- tetragonal CdZnTe₂(100) [zincblende (110)]/tetragonal AgAlTe₂(110) heterointerface, lattice match 4: HSE06 hybrid DFT (remark: this method missed its lab check) ΔEv (film relative to the substrate) 0.08 eV, ΔEc (film relative to the substrate) -0.35 eV
- tetragonal Ba₄As₂O(110)/orthorhombic GeS(100) heterointerface: r2SCAN+rVV10 with HSE06 band edges ΔEv (film relative to the substrate) 1.39 eV, ΔEc (film relative to the substrate) 0.83 eV
- tetragonal MgF₂(101)/hexagonal MoS₂(0001) heterointerface: r2SCAN+rVV10 with HSE06 band edges ΔEv (film relative to the substrate) -4.59 eV, ΔEc (film relative to the substrate) 3.59 eV
- monoclinic V₂O₅(001)/hexagonal CdS(101̄0) heterointerface: r2SCAN+rVV10 with HSE06 band edges ΔEv (film relative to the substrate) -2.12 eV, ΔEc (film relative to the substrate) -1.47 eV
- tetragonal MnF₂(100)/tetragonal InGaP₂(100) [zincblende (110)] heterointerface: r2SCAN+rVV10 with HSE06 band edges ΔEv (film relative to the substrate) -1.06 eV, ΔEc (film relative to the substrate) 1.98 eV
- cubic BeTe(110)/tetragonal ZnSiAs₂(110) heterointerface: HSE06 hybrid DFT (remark: not checked against measurements) ΔEv (film relative to the substrate) -0.04 eV, ΔEc (film relative to the substrate) 0.65 eV
- tetragonal AgInS₂(101)/orthorhombic ZnCl₂(010) heterointerface: r2SCAN+rVV10 with HSE06 band edges ΔEv (film relative to the substrate) 2.35 eV, ΔEc (film relative to the substrate) -1.76 eV
- tetragonal LaSF(001)/orthorhombic FeP₂(101) heterointerface: r2SCAN+rVV10 with HSE06 band edges ΔEv (film relative to the substrate) -1.62 eV, ΔEc (film relative to the substrate) -0.88 eV
- cubic AlAs(110)/tetragonal GeO₂(110) heterointerface: r2SCAN+rVV10 with HSE06 band edges ΔEv (film relative to the substrate) 1.98 eV, ΔEc (film relative to the substrate) 0.21 eV
- rhombohedral CdCl₂(0001)/monoclinic Nb₂O₅(111) heterointerface: r2SCAN+rVV10 with HSE06 band edges ΔEv (film relative to the substrate) -0.81 eV, ΔEc (film relative to the substrate) -0.06 eV
- tetragonal CuInS₂(110)/tetragonal InGaP₂(100) [zincblende (110)] heterointerface: HSE06 hybrid DFT (remark: not checked against measurements) ΔEv (film relative to the substrate) -0.07 eV, ΔEc (film relative to the substrate) -0.67 eV
- tetragonal BaTe₃(001)/SiO₂(110) (I4̄2d) heterointerface: r2SCAN+rVV10 with HSE06 band edges ΔEv (film relative to the substrate) 4.03 eV, ΔEc (film relative to the substrate) -2.42 eV